{"formula": "Ba2AuCu", "sg": "R3m", "xc": "DFT-r2SCAN", "V/N [Å3/atom]": 38.3}